[r²SCAN] Fe7Co(001) (C2/m, no. 12), outermost layer half a layer of Fe, subsurface Fe, Fe, Fe and Co: Δz of surface Fe (positive away from the slab center) = -0.06 Å
[HSE] CdZnSeS (P3m1), (11-20) surface, ending in CdZnSeS over CdZnSeS, from the bulk band edges: E_vac − E_CBM = 4.17 eV